{"compound": "AgGaS2", "space_group": "Pna21", "system": "neutral Ag vacancy, Ag-rich", "method": "DFT-r2SCAN", "defect formation enthalpy ΔHf [eV]": 1.2}
{"compound": "Y16TiRh15", "space_group": "Fm-3m, cubic", "system": "(100) surface plane", "method": "DFT-r2SCAN", "surface energy [J m⁻²]": 1.6}
{"compound": "Er2MgTe4", "space_group": "Fd-3m", "system": "(100) surface", "method": "r²SCAN+rVV10", "remark": "may be polar", "surface energy [J m⁻²]": 0.7}
{"compound": "Zr2NbC3", "space_group": "Pnma, orthorhombic", "method": "DFT-r2SCAN", "density ρ [g/cm^3]": 6.95, "decomposition energy ΔEd (compound minus competing phases) [meV/atom]": 14, "cohesive energy [eV atom⁻¹]": 7.66, "density of states at the Fermi energy [per eV per atom]": 0.25}
{"compound": "Ti2Ta3Mo4", "space_group": "I4/mmm, tetragonal", "system": "(110) surface plane", "method": "DFT-r2SCAN", "surface energy [J m⁻²]": 2.5}
{"compound": "As2Te2Se", "space_group": "R-3m", "method": "DFT-HSE06", "HSE06 band gap of the free-standing monolayer [eV]": 1.22}
{"compound": "ZnGa2SiN4", "space_group": "I-42m", "method": "DFT-r2SCAN", "G [GPa]": 120, "Young's modulus E [GPa]": 301}
{"compound": "WGeAs", "space_group": "C2/m, monoclinic", "system": "(110) surface plane", "method": "DFT (LDA)", "surface energy [J m⁻²]": 1.8}
{"compound": "NbGaSi", "space_group": "Cmcm, orthorhombic", "method": "the RPA on the rivals' mixture (on r²SCAN's orbitals)", "E_RPA(compound) − E_RPA(competing phases) [meV/atom]": 10}
{"compound": "CrNb7Si8O32", "space_group": "I-42m", "method": "DFT-r2SCAN", "bulk modulus B [GPa]": 224}
{"compound": "In2Sn3S7", "space_group": "P21/m, monoclinic", "method": "the study of doping limits (r²SCAN, against HSE06's band edges)", "n-type pinning energy below the CBM [eV]": 0.60, "Fermi-level limit for hole doping, measured upward from the top of the valence band [eV]": 0.56}
{"compound": "CaLaCrTiO6", "space_group": "Pc, monoclinic", "method": "r²SCAN+U, Reuss's bound at 300 K", "Reuss bound on the bulk modulus at T = 300 K calculated with r²SCAN+U [GPa]": 182.9}